Computed values

[SevenNet-l3i5 (machine-learned potential)] LaZn3Al (I4mm), (100) surface, 4.3 Å film: E_surf = 0.81 J m-2
[r2SCAN+D3(BJ)-ATM] Hf2TiN (Immm), (100) surface, 11.3 Å film: E_surf = 2.83 J m-2
[HSE06 hybrid DFT] hexagonal ScAuSi (P-6m2), (11-20) surface, 8.4 Å film (remark: doubtful: it includes the strain energy of another functional's geometry): E_surf = 1.64 J m-2
[PET-MAD-S 1.6 (machine-learned potential)] trigonal RbLiPdF6 (P312), (11-20) surface, 5.2 Å film: E_surf = 0.89 J m-2
[r2SCAN meta-GGA] tetragonal Zr2Sn (P4/nmm), (100) surface, 10.2 Å film: E_surf = 1.80 J m-2
[PET-MAD-S 1.6 (machine-learned potential)] WPt5 (R32), (10-10) surface, 8.3 Å film: E_surf = 2.28 J m-2
[DFT (PBEsol)] MgAgF4 (P21/c), (001) surface, 5.4 Å film: E_surf = 0.44 J m-2
[vdW-DF3-opt1] tetragonal ZrRh5Al4 (P4/mmm), (101) surface, 8.7 Å film (remark: doubtful: it includes the strain energy of another functional's geometry): E_surf = 2.67 J m-2
[PET-OMAD-S (machine-learned potential)] orthorhombic BeZnS2 (Pna21), (100) surface, 15.5 Å film: E_surf = 0.55 J m-2
[PET-OMat-S (machine-learned potential)] tetragonal Co2ZnAl3 (P4/mmm), (101) surface, 8.2 Å film: E_surf = 1.75 J m-2
[SevenNet-0 (machine-learned potential)] MgIrGe (P-62m), (10-10) surface, 22.8 Å film: E_surf = 1.11 J m-2
[HSE06 hybrid DFT] RuIr2Si2 (P-3m1), (0001) surface, 10.2 Å film (remark: doubtful: it includes the strain energy of another functional's geometry): E_surf = 2.18 J m-2